First-principles data

With derived from perturbation theory for the dielectric response (r2SCAN), we obtain for O8 U1 V2 (space group #12) a largest principal value of Z*(V) of 7.86 e and a largest principal refractive index of 2.70.